DFT results

DFT-PBEsol run on (Sr, Ta) co-doped monoclinic HfO2 (P21/c) with 3.12% Sr and 6.25% Ta on the cation sites, relaxed lattice parameters and positions (zero stress), one Hf29Ta2SrO64 SQS, no configurational averaging (remark: not checked against measurements) finished: average high-frequency dielectric constant ε_∞ = 5.00
DFT (LDA) run on polar orthorhombic (Pca21) ZrO2 with Se on 3.12% of the anion sites, stress-free, Zr32O62Se2 cell (remark: not checked against measurements) finished: average high-frequency dielectric constant ε_∞ = 5.90
DFT (LDA) run on (Mg, Mo) co-doped monoclinic HfO2 (P21/c) with 6.25% Mg and 6.25% Mo on the cation sites, relaxed lattice parameters and positions (zero stress), one Hf28Mg2Mo2O64 SQS, no configurational averaging (remark: not checked against measurements) finished: average high-frequency dielectric constant ε_∞ = 5.26
DFT-PBEsol run on (Mg, W) co-doped monoclinic HfO2 (P21/c) with 6.25% Mg and 6.25% W on the cation sites, relaxed lattice parameters and positions (zero stress), one Hf28Mg2W2O64 SQS, no configurational averaging (remark: not checked against measurements) finished: average high-frequency dielectric constant ε_∞ = 5.07
r²SCAN+rVV10 run on zinc and tungsten co-doped tetragonal-phase Hf0.5Zr0.5O2 (P42/nmc), at 6.25% and 6.25% of cation sites, respectively, relaxed lattice parameters and positions (zero stress), one Hf14Zr14Zn2W2O64 SQS, no configurational averaging (remark: not checked against measurements; the tetragonal cell is distorted, and is tetragonal only on average; the cell is held, and may deform if free) finished: average high-frequency dielectric constant ε_∞ = 4.97
r²SCAN+rVV10 run on polar orthorhombic ZrO2 (space group Pca2_1) with 9.38% of the cations replaced by La and 9.38% by V, relaxed lattice parameters and positions (zero stress), one Zr26La3V3O64 SQS, no configurational averaging (remark: not checked against measurements; the polar phase is strongly distorted) finished: average high-frequency dielectric constant ε_∞ = 5.18
DFT-PBEsol run on (Ge, Ce) co-doped monoclinic Hf0.5Zr0.5O2 (P21/c) with 6.25% Ge and 6.25% Ce on the cation sites, relaxed lattice parameters and positions (zero stress), one Hf14Zr14Ge2Ce2O64 SQS, no configurational averaging (remark: not checked against measurements) finished: average high-frequency dielectric constant ε_∞ = 5.25
r²SCAN+rVV10 run on tetragonal (P42/nmc) Hf0.5Zr0.5O2 with Ti on 12.5% of the cation sites, clamped to the polar phase's (001) plane at -2% biaxial strain, in its own lowest orientation, one quasi-random Hf14Zr14Ti4O64 cell (remark: not checked against measurements; the tetragonal cell is distorted, and is tetragonal only on average) finished: average high-frequency dielectric constant ε_∞ = 5.02